Simulation summary

Cd2Ga2Sr [I4/mmm], r2SCAN structure by DFT-PBEsol → resistivity–mean free path product for transport along a, constant-λ approximation 17.3 ×10⁻¹⁶ Ω m², product of bulk resistivity and electron mean free path for current along c, with constant mean free path 11.0 ×10⁻¹⁶ Ω m², product of bulk resistivity and electron mean free path ρ0λ (constant λ, conductivity averaged over directions) 14.5 ×10⁻¹⁶ Ω m²
O at the Σ17 (410)[001] symmetric tilt grain boundary in fcc Cu, interstitial, 3.79 solute atoms per nm² by DFT-r2SCAN → minimum O-Cu distance 1.93 Å, oxygen solute charge by Bader partitioning -1.13 e, solute-induced expansion normal to the boundary (relative to the clean boundary) 0.28 Å
α-quartz SiO2 [P3221], As on Si's site next to B on Si's site, charge 0, C1 symmetry, local vibrational mode: the 3rd highest of 3, in a phonon gap by DFT-r2SCAN (remark: the structure may be metastable in r2SCAN) → kinetic energy distribution (KED) fraction for the B atom in the defect 0.33, mode kinetic energy fraction on the larger contributor of 2 nearby Si atoms 0.22, fractional contribution to the mode's kinetic energy from the larger contributor of 2 oxygen atoms 1.42 Å from the defect's boron 0.14, fractional contribution of a nearby silicon atom to the kinetic energy of the mode (lesser of 2 such contributions) 0.13, mode kinetic energy fraction on O at 1.42 Å from the defect B atom (lower value of 2 such neighbors) 0.07, normalized kinetic energy distribution (KED) weight in the mode for a neighboring O atom 1.73 Å away from the defect's B 0.02
Ruddlesden-Popper Sr4Ti3O10 with 1 La_Sr + 1 Al_Ti in a supercell of 2 formula units, lowest arrangement found, stress-free, space group C2, the ideal Ruddlesden-Popper cell's axes a ≤ b, single domain at 0 K and fixed strain by DFT-PBEsol (remark: the same calculation in r2SCAN+rVV10 missed its lab check; a very soft mode makes the permittivity uncertain along one axis; functionals disagree over twofold along one direction; the soft mode is very sensitive to the pseudopotentials; its symmetry isn't settled) → average static dielectric constant 263, total (electronic + ionic) dielectric constant along a 620, b-axis static dielectric constant 135, c-axis static dielectric constant 29.2
single Cu adatom on 1 ML pseudomorphic Ag/Mo(110) by r2SCAN+rVV10 (remark: the clean slab's structure differs between functionals; the added element's arrangement is assumed) → shortest distance to an Ag atom at the most stable adsorption site 2.51 Å, height h at the preferred adsorption site, above the top atom of the clean surface 1.77 Å, net Bader charge at the lowest-energy adsorption site 0.04 e, size of the adatom's Hirshfeld spin moment at its lowest-energy binding site 0.00 μ_B
TiN [Fm-3m], interstitial B, another low site, B next to 4 N, 1.84 Å from the nearest ideal N site by PBEsol on rescaled r2SCAN geometries (remark: not checked against measurements) → relative energy E_rel with respect to the site most favoured by r2SCAN (B with 3 N and 1 Ti neighbours, no zero-point correction) -0.06 eV
Al/Ni-terminated NiAl(110) with one Ni atom 2.1 Å below the surface replaced by Cl by rev-vdW-DF2 → height of the chlorine atom over the uppermost atoms of the pristine surface -1.55 Å, off-site displacement of Cl 0.59 Å, shortest Cl–Ni distance 2.55 Å, shortest Cl–Al distance 2.57 Å, partial charge on Cl from Bader analysis -1.06 e, maximum host-atom displacement 0.50 Å
Ge DB backed by three O atoms near the Ge(001)/GeO2 interface, 3.7 Å into the amorphous GeO2 from interface 2, total charge 0, reaction: Ge-H + HF → Ge-F + H2 by DFT-HSE06 (remark: one path at one site in one model; not checked against measurements) → ΔE‡ (forward) 1.90 eV, barrier height for the reverse reaction 1.84 eV, reaction energy ΔEr (EFS − EIS) 0.06 eV
wurtzite ZnO with Al replacing Zn at the 180° domain wall on (21-30), an IDB* with a kink every 2½ cells, whose step moves those kinks, charge +1, one defect per 89 Å² of wall by LDA on r2SCAN+rVV10 geometries (remark: not checked against measurements; uncorrected for its images' field, which can attract the wall) → energy barrier for the DW to step through the point defect, easy direction of motion 0.606 eV, barrier to the wall stepping through the defect in the less favorable direction 0.609 eV, overall energy barrier for the domain wall to pass the defect, easier direction 0.637 eV, overall barrier to wall passage through the defect, higher-barrier direction 0.683 eV
electron-impact ion-pair formation of O⁺ and F⁻ from gas-phase OF by B2GP-PLYP-D3(BJ)//ωB97X-D3(BJ) (remark: not checked against measurements) → thermochemical threshold at 0 K 12.32 eV
gas-phase ion-pair process e⁻ + Mg(NH2)2 → Mg(NH2)⁺ + NH2⁻ + e⁻ by r2SCAN-D4//ωB97X-D3(BJ) (remark: not checked against measurements) → thermochemical threshold at 0 K 9.99 eV
H-covered Si(001)-(2×1) with unrebonded SB step edges, apart from the reacting sites, reaction SiHCl3(g) → SiHCl2* + Cl* (dissociative adsorption) at two neighbouring atoms of a step's edge (bare Si and bare Si), 4.73 nm² cell by transition-state theory on rev-vdW-DF2//r2SCAN+rVV10 (remark: r2SCAN+rVV10 missed its lab check on barriers; a higher saddle may lie on the way; a spin crossing wasn't calculated) → log10 r (r in s⁻¹ per free site), from the gas phase at 1 Torr and 400 °C 0.7, log10 r (r in s⁻¹ per free site), from the gas phase at 1 Torr and 600 °C 0.8, log10 r (r in s⁻¹ per free site), from the gas phase at 1 Torr and 800 °C 1.0, log10 r (r in s⁻¹ per free site), from the gas phase at 1 Torr and 1000 °C 1.1, log10 k (s⁻¹) for barrier crossing from the adsorbed state, 400 °C 9.2, log10 k (s⁻¹) for barrier crossing from the adsorbed state, 600 °C 9.8
Re(0001) with a terrace F density of 1.0 per nm², etch step *Re + *F → ReF(g) (the Re is an adatom, and takes F from the terrace), 1.05 nm² cell by rev-vdW-DF2//r2SCAN+rVV10 (remark: not checked against measurements; a higher saddle may lie on the way; the open-shell product is less sure) → overall energy barrier, desorption included (largest energy rise from any state to any later state) 7.38 eV
oxygen vacancy located in the (100) 180° domain wall of tetragonal PbTiO3, with a and b clamped to SrTiO3, charge +2, defect at (0.5, 0.5, 0) of the non-polar parent's cell, one defect per 65 Å² of wall, wall moving held flat by HSE06 on r2SCAN+rVV10 geometries (remark: not checked against measurements; the defect partly reverses its neighbours; uncorrected for its images' field, which can attract the wall; may not be converged with the cell's length) → energy barrier for the DW to step through the point defect, easy direction of motion 0.253 eV, barrier to the wall stepping through the defect in the less favorable direction 0.253 eV, overall energy barrier for the domain wall to pass the defect, easier direction 0.683 eV, overall barrier to wall passage through the defect, higher-barrier direction 0.687 eV
YAl3N4 [Cm], interstitial O, an ordered alloy by DFT-HSE06 → r_min(O–N), charge state q = 0 1.51 Å, r_min(O–Al), charge state q = -2 1.74 Å
amorphous InGaZnO4, O atom (neighbours Zn at 1.89 Å (which has 4 O), In at 2.14 Å (6 O), Zn at 2.20 Å (5 O), In at 2.21 Å (6 O)), defect-free, quenched sample 3, 1 eV broadening, energy scale calibrated to ZnO's measured peak by r2SCAN with half a core hole (remark: such values missed their lab check; a learned potential made the glass) → O K-edge onset energy (σ = 0.25 Mb) 531.52 eV, center of gravity of the O K-edge absorption from 528 to 548 eV 538.58 eV, 1st peak energy in O K-XANES (of 4 peaks) 533.9 eV, energy of the 2nd of 4 maxima in the oxygen K-edge X-ray absorption spectrum 536.4 eV, hν at O K-edge XAS peak 3 of 4 538.0 eV, location of the 4th of 4 maxima in the O K-edge absorption cross-section 540.9 eV